DFT results

We ran r²SCAN+rVV10 with HSE06 band edges on the Ag2SO4(011)/Ag3PO4(110) heterointerface and found that its VBM of Ag2SO4 relative to Ag3PO4 is -1.11 eV and its CBM of Ag2SO4 relative to Ag3PO4 is 0.283 eV. When the KGa3(112)/Sr2TiO4(001) heterointerface is calculated with r²SCAN+rVV10 with HSE06 band edges, the VBM of KGa3 relative to Sr2TiO4 is 2.99 eV and the CBM of KGa3 relative to Sr2TiO4 is -0.0277 eV. We ran r²SCAN+rVV10 with HSE06 band edges on the CdTe(100)/OsSi(100) heterointerface, lattice match 2 and found that its VBM of CdTe relative to OsSi is -0.696 eV and its CBM of CdTe relative to OsSi is -0.199 eV. We ran r²SCAN+rVV10 with HSE06 band edges on Pnma YCuS2(001) on Fd-3m Ge(111), fit 2 and found that its VBM of YCuS2 relative to Ge is -1.90 eV and its CBM of YCuS2 relative to Ge is 0.0807 eV. When the VS4(010)/HfSe3(001) heterointerface is calculated with r²SCAN+rVV10 with HSE06 band edges, the VBM of VS4 relative to HfSe3 is -0.131 eV and the CBM of VS4 relative to HfSe3 is 0.601 eV. When the SnSe(100) (Pnma)/SnO2(100) heterointerface is calculated with r²SCAN+rVV10 with HSE06 band edges, the VBM of SnSe relative to SnO2 is 2.65 eV and the CBM of SnSe relative to SnO2 is 0.784 eV. When the SrSnO3(001)/BiInO3(100) heterointerface is calculated with r²SCAN+rVV10 with HSE06 band edges, the VBM of SrSnO3 relative to BiInO3 is -0.921 eV and the CBM of SrSnO3 relative to BiInO3 is -1.19 eV. We ran r²SCAN+rVV10 with HSE06 band edges on the BaSiN2(010)/trigonal SiO2(10-10) heterointerface and found that its VBM of BaSiN2 relative to SiO2 is 4.42 eV and its CBM of BaSiN2 relative to SiO2 is 0.695 eV.